With r2SCAN, we obtain for Pd8GeP2 (C2/m) an interband ε2 (3 eV) of 11 and an interband ε2 (5 eV) of 7.2. With HSE06, we obtain for IrY3O7 (P2_1/m) a computed least direct gap of 1.77 eV.